Computed values

We ran vdW-DF-C09 on a (112̄0) slab of WAlN₂ (P3m1) (4.5-Å-thick slab) (remark: doubtful: it includes the strain energy of another functional's geometry) and found that its surface energy is 2.06 J m-2. When InAl₃N₂AsP (Pm) is calculated with PBE, the mean atomic volume is 17.2 Å³/atom.